Computed values

| Formula | Space group | Case | experiment | Functional | Remark | Result |
|---|---|---|---|---|---|---|
| orthorhombic ZrBi₂ | Pnnm, #58 | no spin | - | r2SCAN+rVV10 | - | formation energy -0.39 eV/atom |
| Ca3LaMnBi5 | R-3m | - | - | DFT (r2SCAN) | - | theoretical band gap 0.00 eV |
| monoclinic TlPr₂MnTe₅ | C2/m, #12 | - | - | DFT (r2SCAN) | 4f moments left out | maximum magnetic moment on an individual atom 4.13 μB; μ_0M_s 0.00 T; modulus of the electron spin polarization P(EF) 0.00 %; energy advantage of parallel spin alignment over the best alternative arrangement -142 meV per magnetic atom |
| NiCl2 | Fd-3m | - | NiCl2 (R-3m): band gap = 4.7 eV | r2SCAN+U+rVV10 | - | theoretical smallest direct gap 3.83 eV |
| BaCu2S2 | Pnma | - | - | DFT (r2SCAN) | - | optical dielectric constant calculated with r2SCAN 8.00 |
| orthorhombic Ti₄O | Cmce, #64 | - | - | DFT (PBEsol) | - | formation energy -1.18 eV/atom |
| monoclinic Zn₃HfPN₅ | Cc, #9 | - | - | r2SCAN+rVV10 | - | net spin moment 0.00 μB/atom |
| orthorhombic Ge₅Si₃O₁₆ | Cmmm, #65 | - | - | G0W0 from r2SCAN (with r2SCAN's spin-orbit coupling added) | - | theoretical spin-orbit-corrected G0W0 minimum direct gap 5.82 eV; theoretical offset of the smallest direct gap above the band gap in G0W0 with SOC 0.00 eV |
| bridgmanite (MgSiO₃) | - | - | density = 4.11 g/cm³ (perovskite, 298 K) | DFT (r2SCAN) | - | theoretical density 4.10 g/cm3; formation energy with respect to competing phases 201 meV per atom; cohesive energy Ec 5.85 eV/atom |
| tetragonal KFePdF₆ | I4/mmm, #139 | - | - | r2SCAN+U | - | maximum magnetic moment on an individual atom 4.02 μB; μ_0M_s 0.00 T; energy advantage of parallel spin alignment over the best alternative arrangement -212 meV per magnetic atom |
| MgFe4P2 | Pnnm | (211) surface | - | DFT (r2SCAN) | - | workfunction 4.25 eV |
| monoclinic Ba₂In₂SnN₄ | P2₁/m, #11 | - | - | DFT (r2SCAN) | - | formation energy -0.42 eV/atom |
| rhombohedral Na₃FeSc₂Ir₂O₉ | R3m, #160 | - | - | r2SCAN, by a search for non-collinear orders | - | total magnetic moment allowing for noncollinear order 0.00 μB per formula unit |
| triclinic Cu₂ZrO₄ | P1̄, #2 | - | - | DFT (r2SCAN) | - | net spin moment 0.00 μB/atom |
| triclinic La₂SbO₅ | P1̄, #2 | - | - | r2SCAN+rVV10 | - | theoretical band gap 2.66 eV |
| orthorhombic NaSrCaF₅ | P2₁2₁2₁, #19 | - | - | DFT (r2SCAN) | - | average volume per atom 14.0 Å³ per atom |
| monoclinic RbCrV₂O₇ | P2/c, #13 | - | - | r2SCAN+U | - | average volume per atom 12.5 Å³ per atom |
| tetragonal Cd₂AuGaS₄ | I4̄2m, #121 | - | - | DFT (r2SCAN) | - | net spin moment 0.00 μB/atom |
| tetragonal ScSbN | P4/nmm, #129 | - | - | r2SCAN+rVV10 | - | theoretical density 5.31 g/cm3; formation energy with respect to competing phases 550 meV per atom; cohesive energy Ec 4.89 eV/atom; DOS(EF) 0.56 per eV per atom |
| hexagonal LiPtSb | P6₃/mmc, #194 | - | - | DFT (LDA) | - | net spin moment 0.00 μB/atom |
| TeS | P3121 | (10-10) surface | - | r2SCAN+D4 | - | VBM depth below vacuum 5.19 eV |
| orthorhombic K₂TiO₂Se | Cmcm, #63 | - | - | r2SCAN+rVV10 | - | formation energy -2.35 eV/atom |
| monoclinic GaTe | C2/m, #12 | - | - | DFT (r2SCAN) | - | modulus of rigidity 11 GPa; Young's modulus of elasticity 26 GPa |
| triclinic Au₃SeF | P1̄, #2 | - | - | r2SCAN+rVV10 | - | formation energy -0.43 eV/atom |
| NdHfAl2 | Cmcm | - | - | DFT (r2SCAN) | - | formation energy -0.34 eV/atom |
| tetragonal CoAl₂Si | I4/mmm, #139 | - | - | DFT (r2SCAN) | the magnetic order is undecided | maximum magnetic moment on an individual atom 0.65 μB; μ_0M_s 0.00 T; modulus of the electron spin polarization P(EF) 0.00 %; energy advantage of parallel spin alignment over the best alternative arrangement -2 meV per magnetic atom |
| Zn2Fe3In6VO18 | P-62m | - | - | r2SCAN+U | - | formation energy -1.90 eV/atom |
| monoclinic FeOsO₄ | P2/c, #13 | - | - | hybrid DFT (HSE06) | - | theoretical band gap 1.18 eV |
| monoclinic CaZr₅C₃ | P2₁/m, #11 | - | - | DFT (r2SCAN) | - | theoretical density 5.23 g/cm3; formation energy with respect to competing phases 60 meV per atom; cohesive energy Ec 6.61 eV/atom; DOS(EF) 0.46 per eV per atom |
| monoclinic MoMnC | P2/m, #10 | (111) surface plane | - | DFT (r2SCAN) | - | specific surface energy 2.40 J m-2 |
| hexagonal YCr₂As₃ | P6₃/mmc, #194 | - | - | r2SCAN+rVV10 | - | average volume per atom 18.9 Å³ per atom |
| orthorhombic Mg₂In | Cmmm, #65 | - | - | DFT (r2SCAN) | - | average volume per atom 22.4 Å³ per atom |